[r2SCAN+D3(BJ)] tetragonal BaH5O3Br (space group P4/nmm, no. 129), Cl_O defect (1-fold site), 1 in 12: computed maximum bandgap in the neighbourhood of the Fermi energy = 5.063 eV, computed HOMO-LUMO gap = 0.000 eV
[r2SCAN] Hf3Ta4NbC8 (space group P2/m), Sc substituting for Ta (site 1 of 3), 1 in 8: electronic density of states near the Fermi level (within about 0.4 eV) = 0.240 states/eV per atom
[HSE06] tetragonal KLi2F3(1 0 0) (space group I4/mmm, no. 139), 7.5 Å film: computed min. direct gap = 7.910 eV
[BEEF-vdW] FeTa2S6 (space group Cm): formation energy per atom = -0.90 eV atom⁻¹